DFT results

With DFT-LDA, we obtain for Pd3Cu in I4/mmm (remark: doubtful: the average over energy may be far from the value at the Fermi level itself, and can even change the other way) a density of states within about 0.2 eV of the Fermi level of 1.311 states/eV per atom.

With r2SCAN meta-GGA, we obtain for ZnVF6 in P312 (remark: doubtful: the run may have ended in a false, metastable or unconverged electronic or spin state) a density of states within about 0.2 eV of the Fermi level of 0.643 states/eV per atom.

Calculations on Mg3In2 in P-3m1 with r2SCAN meta-GGA (remark: doubtful) yield a density of states within about 0.2 eV of the Fermi level of 0.364 states/eV per atom.

Calculations on Ta4Mo in I4/m with DFT (PBEsol) yield a density of states within about 0.2 eV of the Fermi level of 1.049 states/eV per atom, a shear modulus (Hill average) of 70.25 GPa, a Young's modulus (Hill average) of 190.3 GPa, an elastic constant C11 of 315.7 GPa, an elastic constant C12 of 167.3 GPa and an elastic constant C13 of 170.6 GPa.

Calculations on ZrIrGa5 in P4/mmm with r2SCAN meta-GGA yield a density of states within about 0.2 eV of the Fermi level of 0.340 states/eV per atom.

With SCAN+rVV10, we obtain for CoPt2NiSi2 in R3m (+1.5% (0001) biaxial strain, out-of-plane dimension fixed) a density of states within about 0.2 eV of the Fermi level of 0.355 states/eV per atom, an energy relative to the unstrained cell of 10.08 meV/atom and a mean in-plane stress, positive in tension of 7.719 GPa.

With r²SCAN+rVV10, we obtain for ReVB2 in Amm2 a density of states within about 0.2 eV of the Fermi level of 0.461 states/eV per atom and a mean Fermi velocity of 5.029 10⁵ m/s.

With HSE06 hybrid DFT, we obtain for LaZrGe in P4/nmm a density of states within about 0.2 eV of the Fermi level of 0.894 states/eV per atom.

Calculations on PtTiTe3S in P3m1 with DFT-LDA yield a density of states within about 0.2 eV of the Fermi level of 0.792 states/eV per atom, a spin polarisation near the Fermi level of 25.82 % and a largest spin moment on one atom of 0.183 μB.

With WC, we obtain for NbTi3Sb2P2 in P3m1 (+1.5% uniaxial strain parallel to [0001]) a density of states within about 0.2 eV of the Fermi level of 0.445 states/eV per atom.

Calculations on 1T-NbTe2 with DFT-LDA yield a density of states within about 0.2 eV of the Fermi level of 0.655 states/eV per atom and a mean Fermi velocity of 4.525 10⁵ m/s.

With HSE06 hybrid DFT, we obtain for WTiSiN in Pmm2 a density of states within about 0.2 eV of the Fermi level of 0.243 states/eV per atom and a mean Fermi velocity of 5.371 10⁵ m/s.

With BLYP, we obtain for YNbN2 in R-3m a density of states within about 0.2 eV of the Fermi level of 0.410 states/eV per atom and a mean Fermi velocity of 4.829 10⁵ m/s.

With r2SCAN meta-GGA, we obtain for Ag2ZnGa2 in P-3m1 a density of states within about 0.2 eV of the Fermi level of 0.198 states/eV per atom, a Drude plasma energy (mean over directions) of 6.468 eV, a Drude plasma energy (in the basal plane) of 6.412 eV, a Drude plasma energy (along c) of 6.579 eV, a resistivity times mean free path, ρλ (mean over directions) of 13.72 10⁻¹⁶ Ω m² and a resistivity times mean free path, ρλ (in the basal plane) of 14.04 10⁻¹⁶ Ω m².

Calculations on MoTi3N4 in Pmmm with MS-PBEl yield a density of states within about 0.2 eV of the Fermi level of 0.486 states/eV per atom.

With r2SCAN meta-GGA, we obtain for LiCu2Si in Fm-3m a density of states within about 0.2 eV of the Fermi level of 0.215 states/eV per atom, a mean Fermi velocity of 11.00 10⁵ m/s, a Drude plasma energy (mean over directions) of 7.759 eV and a resistivity times mean free path, ρλ (mean over directions) of 9.149 10⁻¹⁶ Ω m².

With r²SCAN+SOC, we obtain for CdCoNiPb in F-43m a density of states within about 0.2 eV of the Fermi level of 0.383 states/eV per atom, a largest spin moment on one atom of 1.625 μB and a largest orbital moment on one atom, in size of 0.094 μB.

With vdW-DF, we obtain for WP2 in C2/m a density of states within about 0.2 eV of the Fermi level of 0.298 states/eV per atom.

With optB88-vdW, we obtain for WGeSi in C2/c a density of states within about 0.2 eV of the Fermi level of 0.395 states/eV per atom.

Calculations on Ti2NbN3 in Immm with optB88-vdW yield a density of states within about 0.2 eV of the Fermi level of 0.434 states/eV per atom.

Calculations on Fe6SnGe in P4/mmm with r2SCAN meta-GGA yield a density of states within about 0.2 eV of the Fermi level of 0.397 states/eV per atom, a spin polarisation near the Fermi level of -8.07 % and a largest spin moment on one atom of 2.789 μB.

Calculations on In4Sn in C2/m (biaxially strained by -0.75% in the (001) plane) with DFT (PBEsol) yield a density of states within about 0.2 eV of the Fermi level of 0.432 states/eV per atom, an energy relative to the unstrained cell of 0.921 meV/atom and a mean in-plane stress, positive in tension of -0.803 GPa.

Calculations on Cu2Te2S in C2/m (+3% (001) biaxial strain, out-of-plane dimension fixed) with SOGGA yield a density of states within about 0.2 eV of the Fermi level of 0.471 states/eV per atom, an energy relative to the unstrained cell of 15.73 meV/atom and a mean in-plane stress, positive in tension of 3.764 GPa.

Calculations on InB3P4 in R3m (external pressure of 10 GPa) with DFT (PBEsol) yield a density of states within about 0.2 eV of the Fermi level of 0.162 states/eV per atom.